Simulation summary

r²SCAN+SOC gives orthorhombic Ir2Si(100) [Pnma] (thickness t = 5.3 Å) (remark: doubtful) a density of states within about 0.2 eV of the Fermi level of 0.795 states/eV per atom.
TM predicts that the (100) surface of Sc2AlSi2 [P4/mbm] (9.8 Å film) (remark: doubtful) has a density of states within about 0.2 eV of the Fermi level of 0.624 states/eV per atom.
optB88-vdW predicts that tetragonal SrPd4Bi2(100) [P42/mnm] (thickness t = 12.3 Å) (remark: doubtful) has a density of states within about 0.2 eV of the Fermi level of 0.590 states/eV per atom.
r²SCAN+D3(BJ)-ATM gives a neutral S interstitial in Na2Nb2Se3S [P3m1] (32-atom cell, from the pure elements) a formation energy of 1.8 eV.
DFT-r2SCAN predicts that K2HfF6 [P-62m] (remark: doubtful) has a hole mass (harmonic mean over directions) of 8.080 m_e.
HISS gives the (11-20) surface of CaSn2Te3 [P-3m1] (11.1 Å film) an electron affinity of 3.7 eV.
DFT-PBEsol predicts that a neutral Fe-on-Sb antisite (Fe_Sb) in tetragonal Hf2FePtSb2 [I-42d] (supercell of 24 atoms) has a largest spin moment on one atom of 2.809 μB.
HISS predicts that the (11-20) surface of FrRuF6 [R-3m] (4.1 Å film) has an ionization potential of 10.4 eV.
DFT-HSE06 gives a substitutional Pd impurity at the Ni site (Pd_Ni) (next to 6 Fe and 6 Ni) in trigonal Fe2Ni7 [P-31m] (1 of 21 replaced) a substitution energy of -0.1 eV.
HSE06+D3 predicts that an atomically thin sheet of 4H-silver iodide (layer count 3) has an electron effective mass of 0.29 m_e.
PET-MAD-S 1.6 (machine-learned potential) gives the (101) surface of BaMgPF [P4/nmm] (7.8 Å film) a surface energy of 0.8 J/m2.
MACE-MPA-0 (machine-learned potential) gives a neutral S-on-Tl antisite (S_Tl) in monoclinic Li2ThTl2S4 [C2/m] (vs. pure elements, 36 atoms/cell) a formation energy of 1.4 eV.